{"compound": "CdAu2SnS4", "space_group": "P-1", "method": "HSEsol", "calculated minimum direct band gap [eV]": 1.56, "mass density [g/cm³]": 6.74, "formation energy ΔEcp relative to the most competing phases [meV atom⁻¹]": 33}